Calculated properties

orthorhombic NbO(PO₄) (No. 62) was studied in hybrid DFT (HSE06), where its calculated least direct gap equals 4.91 eV.
monoclinic Cs₃Bi₂Cu₃S₆ (No. 13) was studied in DFT (r2SCAN), where its formation energy equals -0.71 eV per atom.
Within hybrid DFT (HSE06), tetragonal Pb₂MnSi₂O₇Br (No. 100) is found to have a formation energy of -2.06 eV per atom.
tetragonal CaNF (No. 129) was studied in DFT (r2SCAN), where its volume equals 12.8 Å³ per atom.
Within r²SCAN+U+rVV10, monoclinic Fe₃TeI₄ (No. 7) is found to have a volume of 31.8 Å³ per atom.
The (221) surface of orthorhombic RuO₂ (No. 60) was studied in DFT (r2SCAN), where its work function equals 5.47 eV. In the lab, RuO2 (P42/mnm) shows a work function of 5.1 eV.
tetragonal Sr₄CuO₅ (No. 131) was studied in DFT (r2SCAN), where its density equals 5.22 g/cm³, its energy above competing phases equals 24 meV/atom and its cohesive energy equals 5.08 eV/atom.
Within DFT (r2SCAN), the (100) surface of MgZrCu4 (F-43m) is found to have a work function of 4.02 eV.